Relaxed structures from a DFT study of O on As's site next to Sn on Ga's site in GaAs (F-43m)

They can include metastable forms, forms that only their symmetry keeps from distorting, and reference structures, such as a clean host or a free molecule. Many lattices were held, and may come from another functional. Learned potentials proposed many of the starting structures, and made any amorphous part.

A supercell with the defect (107 As, 107 Ga, 1 O and 1 Sn atoms), relaxed in r2SCAN:
216
Lattice="0 0 -17.0037 17.0042 0 0 0 -17.0043 0" pbc="T T T"
Ga 2.817 -14.19 -16.989
Ga 14.125 -14.125 -16.965
Ga -0.001 -11.336 -17.002
Ga 11.318 -11.318 -17.001
Ga 14.19 -2.816 -16.989
Ga 11.336 0.001 -17.002
As 1.415 -4.145 -15.705
As 4.144 -1.415 -15.705
As 7.077 -15.592 -15.592
As 12.724 -15.571 -15.57
As 4.249 -12.761 -15.595
As 9.904 -12.746 -15.588
As 15.57 -12.724 -15.57
As 1.417 -9.917 -15.589
As 7.077 -9.916 -15.593
As 12.746 -9.905 -15.588
As 4.244 -7.076 -15.598
As 9.916 -7.077 -15.593
As 15.592 -7.078 -15.592
As 7.076 -4.244 -15.598
As 12.761 -4.249 -15.595
As 9.917 -1.417 -15.589
As 1.386 -15.515 -15.518
As 15.516 -1.385 -15.518
Ga 2.816 -16.989 -14.193
Ga 5.664 -14.174 -14.173
Ga 11.311 -14.157 -14.156
Ga 2.83 -11.342 -14.177
Ga 8.491 -11.33 -14.169
Ga 14.157 -11.311 -14.156
Ga 0.003 -8.493 -14.174
Ga 5.659 -8.497 -14.176
Ga 11.33 -8.491 -14.169
Ga 8.496 -5.659 -14.176
Ga 14.174 -5.664 -14.173
Ga 2.824 -5.598 -14.243
Ga 5.598 -2.824 -14.243
Ga 11.342 -2.829 -14.177
Ga 16.989 -2.816 -14.193
Ga 8.493 -0.003 -14.174
Ga 14.126 -16.964 -14.124
Ga 16.964 -14.126 -14.124
As 4.249 -15.596 -12.762
As 7.078 -12.754 -12.753
As 4.247 -9.921 -12.761
As 9.916 -9.916 -12.754
As 7.083 -7.083 -12.762
As 12.754 -7.078 -12.753
As 1.424 -7.046 -12.794
As 4.238 -4.238 -12.774
As 9.921 -4.247 -12.761
As 15.595 -4.249 -12.762
As 1.411 -1.411 -12.765
As 7.046 -1.424 -12.795
As 9.904 -15.588 -12.745
As 15.57 -15.57 -12.723
As 1.412 -12.732 -12.733
As 12.745 -12.746 -12.745
As 15.588 -9.904 -12.745
As 12.732 -1.412 -12.733
Ga 2.83 -8.489 -11.361
Ga 5.663 -5.663 -11.356
Ga 8.489 -2.83 -11.361
Ga 11.319 -17.002 -11.318
Ga 2.829 -14.178 -11.343
Ga 8.49 -14.17 -11.329
Ga 14.156 -14.156 -11.309
Ga 5.661 -11.338 -11.337
Ga 11.33 -11.33 -11.329
Ga 17.002 -11.319 -11.317
Ga 8.499 -8.499 -11.339
Ga 14.169 -8.49 -11.329
Ga 0.003 -5.665 -11.345
Ga 11.338 -5.661 -11.337
Ga 2.826 -2.826 -11.347
Ga 14.178 -2.829 -11.343
Ga -0.001 0.001 -11.336
Ga 5.665 -0.003 -11.344
As 1.417 -15.589 -9.918
As 7.077 -15.593 -9.915
As 12.745 -15.588 -9.904
As 4.247 -12.762 -9.921
As 9.916 -12.754 -9.916
As 15.588 -12.745 -9.904
As 1.424 -9.911 -9.912
As 7.085 -9.923 -9.923
As 12.754 -9.916 -9.916
As 4.253 -7.089 -9.935
As 9.923 -7.085 -9.923
As 15.593 -7.077 -9.915
As 1.419 -4.25 -9.925
As 7.089 -4.253 -9.935
As 12.762 -4.247 -9.921
As 4.25 -1.419 -9.925
As 9.911 -1.424 -9.912
As 15.589 -1.417 -9.918
Ga 0.003 -14.174 -8.492
Ga 5.658 -14.177 -8.495
Ga 11.329 -14.169 -8.489
Ga 2.831 -11.361 -8.49
Ga 8.5 -11.34 -8.499
Ga 14.169 -11.329 -8.489
Ga 0.003 -8.498 -8.497
Ga 5.668 -8.51 -8.51
Ga 11.34 -8.5 -8.499
Ga 2.837 -5.678 -8.52
Ga 8.51 -5.668 -8.51
Ga 14.177 -5.658 -8.495
Ga 0.008 -2.832 -8.502
Ga 5.678 -2.837 -8.52
Ga 11.361 -2.83 -8.49
Ga 2.832 -0.009 -8.502
Ga 8.498 -0.003 -8.497
Ga 14.174 -0.003 -8.493
As 4.243 -15.599 -7.075
As 9.915 -15.593 -7.077
As 15.593 -15.593 -7.078
As 7.083 -12.762 -7.084
As 12.754 -12.754 -7.078
As 4.253 -9.934 -7.089
As 9.923 -9.923 -7.085
As 15.593 -9.915 -7.077
As 1.426 -7.085 -7.086
As 7.096 -7.096 -7.096
As 12.762 -7.083 -7.084
As 4.275 -4.275 -7.118
As 9.934 -4.253 -7.089
As 15.599 -4.243 -7.075
As 1.424 -1.424 -7.081
As 7.085 -1.426 -7.086
As 1.425 -12.794 -7.048
As 12.793 -1.425 -7.048
Ga 8.496 -14.177 -5.657
Ga 14.174 -14.174 -5.664
Ga 5.664 -11.356 -5.664
Ga 0.003 -11.345 -5.665
Ga 11.338 -11.338 -5.66
Ga 2.837 -8.52 -5.678
Ga 8.51 -8.51 -5.668
Ga 14.176 -8.496 -5.657
Ga 0.006 -5.671 -5.67
Ga 5.684 -5.684 -5.683
Ga 11.356 -5.664 -5.664
Ga 2.868 -2.868 -5.707
Ga 8.52 -2.837 -5.678
Ga 0.005 -0.005 -5.655
Ga 5.671 -0.007 -5.67
Ga 11.345 -0.003 -5.665
Ga 2.825 -14.242 -5.598
Ga 14.242 -2.825 -5.598
As 1.419 -9.924 -4.251
As 7.089 -9.935 -4.254
As 4.275 -7.118 -4.275
As 9.934 -7.089 -4.254
As 1.47 -4.28 -4.278
As 7.118 -4.275 -4.275
As 4.279 -1.47 -4.278
As 9.924 -1.419 -4.251
As 7.075 -15.598 -4.243
As 12.762 -15.596 -4.249
As 4.239 -12.773 -4.239
As 9.921 -12.762 -4.247
As 15.596 -12.762 -4.249
As 12.762 -9.921 -4.247
As 15.598 -7.075 -4.243
As 12.772 -4.239 -4.239
As 1.418 -15.704 -4.144
As 15.704 -1.418 -4.144
Ga 2.868 -5.707 -2.867
Ga 5.707 -2.869 -2.867
Ga 14.193 -16.989 -2.816
Ga 5.598 -14.243 -2.824
Ga 11.343 -14.178 -2.829
Ga 16.989 -14.193 -2.816
Ga 8.49 -11.361 -2.829
Ga 2.826 -11.347 -2.826
Ga 14.177 -11.343 -2.829
Ga 0.008 -8.503 -2.832
Ga 5.678 -8.52 -2.836
Ga 11.361 -8.49 -2.829
Ga 8.52 -5.678 -2.836
Ga 14.243 -5.598 -2.824
Ga 0.315 -2.761 -2.759
Ga 11.347 -2.826 -2.826
Ga 2.759 -0.316 -2.759
Ga 8.503 -0.009 -2.832
O 1.928 -1.929 -1.926
As 4.282 -4.282 -1.469
As 4.142 -15.704 -1.416
As 9.918 -15.589 -1.417
As 15.517 -15.517 -1.386
As 1.411 -12.764 -1.412
As 7.047 -12.794 -1.424
As 12.732 -12.732 -1.412
As 4.25 -9.925 -1.419
As 9.911 -9.911 -1.423
As 15.589 -9.918 -1.417
As 1.424 -7.081 -1.424
As 7.086 -7.086 -1.426
As 12.794 -7.047 -1.424
As 9.925 -4.251 -1.419
As 15.704 -4.143 -1.416
As 7.081 -1.424 -1.424
As 12.764 -1.411 -1.412
Ga 2.761 -2.762 -0.314
Sn 0.205 -0.204 -0.203
Ga 8.494 -14.174 -0.002
Ga 5.666 -11.345 -0.002
Ga 2.833 -8.503 -0.008
Ga 8.498 -8.498 -0.003
Ga 14.174 -8.494 -0.002
Ga 0.004 -5.658 -0.005
Ga 5.672 -5.672 -0.006
Ga 11.345 -5.665 -0.002
Ga 8.503 -2.833 -0.008
Ga 5.657 -0.004 -0.006

A supercell with the defect (219 As, 219 Ga, 1 O and 1 Sn atoms), relaxed in r2SCAN:
440
Lattice="8.5021 17.0043 -14.1698 -17.0042 -14.1703 -8.5019 -5.6681 22.6724 5.6679" pbc="T T T"
As -7.11 4.319 -21.187
Ga -8.537 5.71 -19.795
Ga -5.669 8.498 -19.841
Ga -8.502 11.337 -19.837
As -9.934 4.265 -18.397
As -7.086 7.104 -18.402
As -9.921 9.926 -18.414
As -4.252 9.917 -18.422
As -7.084 12.754 -18.421
As -9.917 15.586 -18.42
Ga -11.33 0.003 -17.008
Ga -8.502 2.834 -17.007
Ga -11.347 5.679 -16.988
Ga -5.67 5.663 -17.009
Ga -8.502 8.515 -16.992
Ga -2.836 8.501 -17.003
Ga -11.338 11.34 -17.001
Ga -5.668 11.336 -17.004
Ga 0.002 11.336 -17.004
Ga -8.501 14.171 -17.003
Ga -2.832 14.171 -17.003
Ga -11.339 17.006 -17.009
Ga -5.667 17.006 -17.002
Ga -8.498 19.835 -17.001
As -12.751 21.354 -15.698
As -10.018 24.088 -15.696
As -12.748 -1.416 -15.589
As -9.917 1.418 -15.586
As -12.756 4.251 -15.579
As -7.087 4.25 -15.589
As -9.921 7.092 -15.581
As -4.252 7.081 -15.589
As -12.755 9.921 -15.584
As -7.084 9.926 -15.579
As -1.417 9.918 -15.587
As -9.919 12.755 -15.587
As -4.251 12.754 -15.588
As 1.42 12.753 -15.588
As -12.755 15.589 -15.59
As -7.087 15.591 -15.587
As -1.416 15.589 -15.586
As 4.263 15.592 -15.584
As -9.927 18.429 -15.594
As -4.253 18.424 -15.585
As -7.093 21.262 -15.592
Ga -11.335 -2.834 -14.168
Ga -14.167 0 -14.17
Ga -8.5 0 -14.17
Ga -11.333 2.835 -14.168
Ga -5.668 2.834 -14.172
Ga -14.171 5.669 -14.167
Ga -8.503 5.669 -14.171
Ga -2.835 5.667 -14.17
Ga -11.338 8.505 -14.166
Ga -5.667 8.501 -14.17
Ga 0 8.503 -14.169
Ga -14.171 11.338 -14.167
Ga -8.503 11.34 -14.166
Ga -2.834 11.336 -14.169
Ga 2.838 11.337 -14.169
Ga -11.338 14.172 -14.173
Ga -5.668 14.173 -14.17
Ga 0.002 14.171 -14.17
Ga 5.686 14.184 -14.156
Ga -14.171 17.01 -14.174
Ga -8.509 17.01 -14.172
Ga -2.834 17.006 -14.168
Ga 2.835 17.005 -14.172
Ga -5.673 19.845 -14.17
Ga -0.002 19.839 -14.171
Ga -11.347 19.9 -14.231
Ga -14.184 22.686 -14.189
Ga -8.564 22.683 -14.231
Ga -2.835 22.673 -14.171
Ga -11.35 25.522 -14.19
Ga -5.674 25.506 -14.173
Ga -8.502 28.34 -14.172
As -12.753 -4.253 -12.753
As -9.916 -1.417 -12.751
As -12.75 1.417 -12.754
As -7.083 1.417 -12.751
As -4.252 4.25 -12.753
As -9.916 4.251 -12.751
As -7.086 7.084 -12.755
As -1.417 7.083 -12.753
As -15.59 9.919 -12.75
As -4.252 9.918 -12.753
As 1.418 9.918 -12.752
As -12.753 12.755 -12.751
As -7.085 12.756 -12.753
As -1.417 12.754 -12.754
As 4.257 12.752 -12.76
As -15.585 15.59 -12.751
As -9.922 15.589 -12.757
As -4.251 15.588 -12.753
As 1.418 15.589 -12.752
As -7.088 18.423 -12.757
As -1.416 18.422 -12.751
As -12.75 18.453 -12.789
As -15.579 21.255 -12.76
As -9.931 21.266 -12.771
As -4.253 21.256 -12.753
As 1.409 21.262 -12.754
As -12.757 24.094 -12.767
As -7.12 24.085 -12.788
As -1.42 24.091 -12.753
As 4.243 24.096 -12.753
As -9.918 26.916 -12.762
As -4.254 26.924 -12.754
As 1.415 26.925 -12.755
As -7.085 29.757 -12.753
As -12.754 7.085 -12.75
As -9.921 9.921 -12.75
As 7.017 15.611 -12.686
As 4.225 18.436 -12.741
As 7.072 21.279 -12.74
Ga -11.34 17.02 -11.355
Ga -5.685 22.676 -11.353
Ga -14.179 -8.51 -11.33
Ga -11.337 -5.671 -11.336
Ga -14.17 -2.835 -11.336
Ga -8.499 -2.834 -11.331
Ga -11.334 0.001 -11.335
Ga -5.665 0.001 -11.333
Ga -14.167 2.833 -11.339
Ga -8.499 2.835 -11.334
Ga -11.334 5.669 -11.336
Ga -5.67 5.668 -11.336
Ga -14.171 8.502 -11.334
Ga -8.503 8.502 -11.336
Ga -2.834 8.501 -11.336
Ga -11.337 11.338 -11.333
Ga -5.668 11.336 -11.336
Ga 0 11.337 -11.335
Ga -14.171 14.171 -11.334
Ga -8.503 14.172 -11.337
Ga -2.833 14.171 -11.336
Ga 2.84 14.173 -11.339
Ga -17.005 17.004 -11.333
Ga -5.67 17.006 -11.338
Ga 0.001 17.006 -11.334
Ga 5.626 17.04 -11.296
Ga -14.17 19.839 -11.34
Ga -8.507 19.844 -11.348
Ga -2.835 19.839 -11.335
Ga 2.816 19.849 -11.326
Ga -11.343 22.68 -11.345
Ga -0.005 22.675 -11.335
Ga 5.658 22.69 -11.326
Ga -8.503 25.507 -11.341
Ga -2.836 25.509 -11.336
Ga 2.831 25.51 -11.335
Ga -5.665 28.345 -11.334
Ga 0 28.342 -11.337
Ga -2.818 31.191 -11.334
As -15.59 -9.932 -9.913
As -12.756 -7.089 -9.922
As -15.587 -4.253 -9.92
As -9.919 -4.253 -9.918
As -12.751 -1.419 -9.921
As -7.075 -1.417 -9.91
As -15.581 1.409 -9.928
As -9.917 1.417 -9.919
As -4.248 1.416 -9.913
As -12.749 4.248 -9.924
As -1.417 4.249 -9.916
As -7.083 4.25 -9.916
As -15.587 7.082 -9.92
As -9.919 7.084 -9.917
As -4.252 7.084 -9.92
As 1.417 7.075 -9.91
As -12.756 9.919 -9.916
As -7.085 9.919 -9.919
As -1.417 9.918 -9.919
As -15.587 12.75 -9.917
As -9.919 12.755 -9.918
As -4.251 12.753 -9.921
As 1.42 12.755 -9.922
As -12.752 15.596 -9.926
As -7.087 15.588 -9.921
As -1.416 15.588 -9.919
As 4.234 15.589 -9.899
As -15.586 18.42 -9.918
As -9.922 18.424 -9.928
As -4.253 18.42 -9.92
As 1.412 18.421 -9.91
As -12.752 21.257 -9.922
As -7.09 21.255 -9.925
As -1.419 21.255 -9.917
As 4.244 21.261 -9.915
As -9.92 24.089 -9.924
As -4.259 24.089 -9.927
As 1.414 24.091 -9.918
As -7.083 26.923 -9.92
As -1.417 26.925 -9.918
As 4.25 26.925 -9.92
As -4.242 29.766 -9.919
As 1.416 29.759 -9.921
As -1.385 32.624 -9.924
As 4.256 32.596 -9.924
As 1.528 35.526 -9.919
Ga -17.003 -8.503 -8.501
Ga -14.17 -5.67 -8.503
Ga -17.002 -2.835 -8.502
Ga -11.336 -2.835 -8.502
Ga -14.167 -0.003 -8.504
Ga -8.5 0.001 -8.501
Ga -16.994 2.823 -8.514
Ga -11.334 2.833 -8.502
Ga -5.666 2.834 -8.497
Ga -14.16 5.668 -8.51
Ga -8.501 5.668 -8.5
Ga -2.835 5.667 -8.501
Ga -17.003 8.503 -8.505
Ga -11.336 8.503 -8.501
Ga -5.668 8.501 -8.502
Ga 0.001 8.501 -8.502
Ga -14.174 11.335 -8.496
Ga -8.501 11.338 -8.501
Ga -2.834 11.336 -8.502
Ga 2.835 11.338 -8.502
Ga -17.009 14.159 -8.497
Ga -11.336 14.175 -8.504
Ga -5.669 14.171 -8.504
Ga 0.001 14.17 -8.503
Ga -14.172 17.002 -8.5
Ga -8.505 17.006 -8.506
Ga -2.835 17.004 -8.502
Ga 2.823 17.004 -8.487
Ga -11.336 19.839 -8.505
Ga -5.669 19.839 -8.505
Ga -0.004 19.839 -8.498
Ga -8.504 22.673 -8.505
Ga -2.838 22.673 -8.504
Ga 2.83 22.676 -8.498
Ga -5.667 25.507 -8.502
Ga 0 25.509 -8.501
Ga -2.832 28.343 -8.5
Ga 2.833 28.342 -8.504
Ga 0.002 31.181 -8.504
Ga 2.837 34.021 -8.505
As -12.752 -9.926 -7.093
As -15.588 -7.086 -7.084
As -9.92 -7.087 -7.088
As -18.421 -4.251 -7.085
As -12.752 -4.253 -7.085
As -15.58 -1.423 -7.087
As -9.917 -1.419 -7.086
As -18.399 1.39 -7.103
As -12.749 1.411 -7.088
As -7.082 1.414 -7.083
As -15.561 4.231 -7.106
As -9.918 4.249 -7.085
As -4.248 4.249 -7.08
As -18.394 7.036 -7.114
As -12.752 7.084 -7.086
As -7.084 7.083 -7.082
As -1.416 7.082 -7.086
As -15.595 9.914 -7.08
As -9.918 9.919 -7.085
As -4.251 9.918 -7.085
As 1.418 9.918 -7.086
As -18.433 12.737 -7.075
As -12.753 12.754 -7.085
As -7.084 12.755 -7.084
As -1.416 12.752 -7.088
As -15.591 15.58 -7.084
As -9.918 15.588 -7.083
As -4.253 15.587 -7.087
As 1.41 15.584 -7.077
As -12.753 18.42 -7.084
As -7.088 18.421 -7.089
As -1.42 18.42 -7.084
As -9.919 21.255 -7.086
As -4.254 21.255 -7.086
As 1.415 21.255 -7.082
As -7.086 24.089 -7.087
As -1.419 24.09 -7.087
As -4.25 26.924 -7.085
As 1.417 26.925 -7.083
As -1.415 29.761 -7.084
As 1.42 32.597 -7.092
Ga -11.336 -5.669 -5.668
Ga -14.166 -2.835 -5.667
Ga -8.5 -2.835 -5.667
Ga -16.994 -0.01 -5.667
Ga -11.334 -0.003 -5.669
Ga -5.661 -0.001 -5.665
Ga -19.809 2.8 -5.696
Ga -14.161 2.826 -5.669
Ga -8.501 2.833 -5.667
Ga -2.83 2.832 -5.664
Ga -16.969 5.64 -5.696
Ga -11.335 5.667 -5.669
Ga -5.667 5.666 -5.664
Ga -0.001 5.663 -5.667
Ga -14.172 8.498 -5.666
Ga -8.502 8.502 -5.667
Ga -2.834 8.5 -5.668
Ga 2.835 8.5 -5.667
Ga -17.066 11.276 -5.658
Ga -11.335 11.336 -5.668
Ga -5.667 11.337 -5.667
Ga 0.001 11.335 -5.67
Ga -14.187 14.151 -5.665
Ga -8.5 14.172 -5.665
Ga -2.835 14.168 -5.672
Ga -11.34 17.001 -5.665
Ga -5.67 17.005 -5.67
Ga -0.003 17.003 -5.667
Ga -8.502 19.838 -5.668
Ga -2.835 19.838 -5.669
Ga -5.669 22.673 -5.668
Ga -0.002 22.673 -5.668
Ga -8.502 25.506 -5.667
Ga -2.833 25.506 -5.668
Ga -5.669 28.339 -5.666
Ga 0.002 28.344 -5.666
Ga -2.834 31.173 -5.663
Ga 0.002 34.01 -5.67
Ga -19.912 8.193 -5.595
O -20.741 6.57 -4.764
As -9.918 -4.252 -4.252
As -7.082 -1.418 -4.251
As -15.584 1.416 -4.252
As -9.921 1.416 -4.253
As -18.39 4.221 -4.298
As -12.753 4.25 -4.253
As -15.591 7.08 -4.256
As -9.92 7.084 -4.251
As 1.416 7.082 -4.252
As -18.521 9.808 -4.253
As -12.754 9.919 -4.254
As -7.084 9.92 -4.251
As -1.417 9.918 -4.252
As -15.621 12.718 -4.255
As -9.918 12.754 -4.25
As -4.25 12.755 -4.25
As 1.419 12.751 -4.255
As -12.762 15.577 -4.251
As -1.418 15.582 -4.256
As -4.253 18.42 -4.254
As 1.419 18.418 -4.255
As -1.419 21.254 -4.252
As -4.251 24.089 -4.252
As -12.752 -1.416 -4.25
As -4.242 1.408 -4.25
As -7.084 4.246 -4.249
As -1.408 4.243 -4.249
As -4.248 7.082 -4.249
As -7.083 15.59 -4.246
As -9.919 18.42 -4.248
As -7.085 21.255 -4.25
As -1.416 26.922 -4.249
As -1.416 32.592 -4.25
Ga -19.91 5.741 -3.142
Sn -22.465 8.294 -3.044
Ga -5.661 -2.827 -2.827
Ga -8.502 0 -2.836
Ga -2.813 0.013 -2.82
Ga -11.337 2.834 -2.835
Ga -5.663 2.829 -2.833
Ga -0.013 2.815 -2.818
Ga -14.171 5.67 -2.839
Ga -8.502 5.667 -2.835
Ga -2.829 5.663 -2.832
Ga -17.017 8.5 -2.837
Ga -11.337 8.503 -2.834
Ga -5.667 8.502 -2.834
Ga 0 8.501 -2.835
Ga -19.851 11.317 -2.819
Ga -14.176 11.332 -2.836
Ga -8.501 11.338 -2.832
Ga -2.833 11.334 -2.836
Ga -17.007 14.166 -2.836
Ga -11.337 14.17 -2.832
Ga -5.666 14.171 -2.832
Ga 0 14.167 -2.839
Ga -14.168 17.004 -2.833
Ga -8.5 17.009 -2.827
Ga -2.836 16.995 -2.844
Ga -11.318 19.841 -2.816
Ga -5.664 19.84 -2.833
Ga 0.007 19.838 -2.844
Ga -8.497 22.672 -2.826
Ga -2.837 22.668 -2.833
Ga -5.667 25.503 -2.829
Ga -0.004 25.505 -2.829
Ga -2.836 28.322 -2.817
As -7.087 1.416 -1.419
As -1.486 1.485 -1.394
As -9.921 4.25 -1.42
As -4.271 4.27 -1.417
As -12.755 7.085 -1.418
As -7.094 7.092 -1.419
As -1.416 7.084 -1.416
As -15.594 9.914 -1.422
As -9.921 9.922 -1.419
As -4.251 9.92 -1.418
As -1.414 12.747 -1.422
As -12.758 12.753 -1.42
As -7.084 12.757 -1.414
As -9.917 15.587 -1.416
As -4.248 15.585 -1.415
As -12.748 18.421 -1.414
As -7.079 18.427 -1.407
As -1.4 18.401 -1.444
As -9.883 21.251 -1.382
As -4.247 21.25 -1.413
As -7.078 24.086 -1.408
As -1.424 24.084 -1.41
As -4.248 26.888 -1.385
As -1.418 29.751 -1.413
Ga -2.877 2.876 0.034
Ga -5.681 5.681 -0.001
Ga -8.507 8.506 0
Ga -2.834 8.503 0
Ga -11.34 11.338 -0.002
Ga -5.667 11.337 0
Ga -14.171 14.172 -0.001
Ga -8.5 14.176 0.007
Ga -2.832 14.16 -0.007
Ga -11.325 17.009 0.004
Ga -5.67 17.001 -0.001
Ga -2.807 19.81 -0.035
Ga -5.666 22.669 0.014
Ga -8.442 19.847 0.062
Ga -2.844 25.446 0.061
As -9.92 12.755 1.416
As -4.25 12.752 1.417
As -12.749 15.59 1.415
As -7.079 15.595 1.426
As -9.904 18.431 1.428
As -4.203 18.392 1.388
As -6.975 21.251 1.517
As -4.25 23.98 1.517
Ga -2.832 11.336 2.834
Ga -5.663 14.171 2.837
Ga -8.442 17.067 2.845
Ga -5.358 19.911 2.908
